Calculated properties

Compound & Symmetry & Case & Theory & Remark & Result \\
\hline
16-formula-unit rock-salt MgO supercell with 4 Sc_Mg and 2 V_Mg & - & stress-free C2/m structure, most stable ordering found, pseudocubic frame with a ≤ b ≤ c & GGA-PBEsol & the same calculation in r2SCAN+rVV10 missed its lab check & a-axis soft-mode frequency 322 cm^-1; soft-mode wavenumber along b 322 cm^-1; soft-mode frequency (E ∥ c) 203 cm^-1; fractional soft-mode contribution to ε$_{ion}$ along a 0.10; soft-mode fraction of the ionic dielectric constant along b 0.10; fractional soft-mode contribution to ε$_{ion}$ along c 0.19 \\
Si vacancy near the interface of pseudomorphic Si$_{0.5}$Ge$_{0.5}$ on Si(001) & - & site with 4 bonded Si neighbours, 7.5 Å into Si from interface 1 & HSE & one site in one model; this method missed its lab check & isotropic Si-29 hyperfine coupling constant of the atom with the largest spin density, charge state +1 -287.7 MHz \\
amorphous InGaO_x (In/Ga = 2/1) & - & O atom (neighbours Ga at 1.95 Å (which has 4 O), In at 2.23 Å (6 O), In at 2.24 Å (5 O), In at 2.35 Å (6 O); 2.42 Å from the defect) at an O vacancy (charge 0; the missing O was bonded to 2 In and 1 Ga; nearest metals In at 1.9 Å, In at 2.1 Å, Ga at 2.2 Å, In at 3.6 Å and In at 3.6 Å) & LAK ΔSCF on r²SCAN geometries & not checked against measurements; a learned potential made the glass; it may ionize in a larger cell & O 1s BE shift vs. mean O BE of the defect-free film 0.07 eV \\
an N vacancy near the interface of Si3N4 on the polar faces of Al0.25Ga0.75N & - & 1.4 Å into the amorphous Si3N4 from interface 2, the N face, (000-1), of Al0.25Ga0.75N against Si3N4, total charge +1, reaction: the N vacancy + H2 → 2 H on its cations & HSE & one path at one site in one model; the bonds that change differ from those named; the reactants have a lower arrangement; not checked against measurements & activation barrier in the forward direction 0.80 eV; energy of the final state relative to the initial state -0.37 eV \\
HfSiO4 & I41/amd & Ti on Hf's site next to a vacancy of Si, charge -3, spin 1/2, about Cs symmetry, nucleus: O with 2 Hf at 1.92 to 1.97 Å, 2.6 Å from the atom with the most spin & DD-PBE0 on HSE06 geometries & - & ¹⁷O A$_{iso}$ -8.17 MHz; uniaxial hyperfine constant b of the oxygen-17 nucleus (A∥ = a + 2b) -3.19 MHz; quadrupolar coupling constant χ of oxygen-17 2.06 MHz; local spin population from Voronoi analysis 0.015 electrons \\
monoclinic zirconia & - & Cl$_\text{O}$–Mg$_\text{Zr}$ complex, charge -2, spin 1/2, on the O site with 3 Zr at a mean 2.09 Å, about C1 symmetry, nucleus: Zr with 7 O at 2.07 to 2.27 Å, 3.18 Å from the atom with the most spin & DD-PBE0 on HSE06 geometries & not checked against measurements & C$_{Q}$(⁹¹Zr) -10.6 MHz \\
transition state 2 of the aqueous-phase Ge(OH)$_{3}$-OGe(OH)$_{3}$ + HF reaction (Ge–O scission, cluster model of GeO$_{2}$) & - & 2 further explicit waters, etchant at 1 mol/L, associative path; at this point: H transfer & B3LYP-D4/C-PCM & - & Ge–O(leaving group) distance 1.947 angstrom; magnitude of the imaginary vibrational frequency 491 cm^-1 \\
β-Si$_{3}$N$_{4}$(0001) with 6.0 × 10¹⁴ F/cm² and 6.0 × 10¹⁴ NH/cm² & - & etch step (*N)SiF3 + CH3F(g) → *N(CH3) + SiF4(g) (CH3F breaking the last Si-N back bond; once the site has reacted with 2 HF), in-plane cell area of 1.50 nm² & r²SCAN+rVV10 & - & Si-F distance at the transition state (a bond that the reaction forms) 1.69 Å; N-C distance at the transition state (a bond that the reaction forms) 2.50 Å; scissile F–C bond length in the transition structure 2.11 angstrom; scissile Si–N bond length in the transition structure 1.86 angstrom; ν$_{imag}$(TS) (lower bound) 407 cm^-1 \\